First-principles data

1. Mg2STe (space group #115): PW91 volume per atom 28.7 Å3/atom